Calculated properties

- In$_{2}$AlAs$_{3}$ (indium aluminum arsenide) (I$\bar{4}$m2, #119), neutral Al vacancy (VAl), 30 atoms per supercell: r²SCAN mean outward shift of the defect site's first shell of neighbours -0.150 Å, largest shift of a host atom 0.167 Å
- CsAuBr₃ perovskite (I4/mmm), neutral v(Au) (2-fold site), supercell size: 30 atoms: PBE mean outward shift of the defect site's first shell of neighbours 0.430 Å, largest shift of a host atom 0.430 Å